Simulation summary

Within r²SCAN (on a learned potential's structure), the Rh Σ11(113) grain boundary with Si substituted at the tight site is found to have a specific GB resistivity γ of 0.74 fΩ m². Within r²SCAN (unrelaxed, k points: 2), the As_Si defect at film site 9 of Si/a-Ti0.50Si0.50 interface sample 1 (coordination environment: 6 Ti, 3 Si) is found to have an E_seg (bulk → site) of -0.51 eV and an n-SBH change of 0.004 eV.